## an SnS-type monolayer of PbGeSSe (Ge and S above, Pb and Se below), uniform polarization reversal at fixed lattice, s is the path length over all atoms
r2SCAN+rVV10 results
remark: not checked against measurements
energy at s = 1.2 Å relative to the initial state: 117.0 meV per 4-atom cell
energy at s = 1.36 Å relative to the initial state: 36.8 meV per 4-atom cell
energy at s = 1.54 Å relative to the initial state: 0.0 meV per 4-atom cell